DFT results

germanium, gold substitutional (Au_Ge), at the measured lattice, charge +1, atom: Ge with 1 Au at 2.41 Å and 3 Ge at 2.44 Å, 2.4 Å from the defect by PBEsol ΔSCF on r2SCAN geometries (remark: such values missed their lab check; the ground state's spin is unsure; one k-point can split like atoms by about 0.3 eV; less sure, as charge may have moved towards the hole) => Ge 2p BE shift vs. pristine crystal -0.40 eV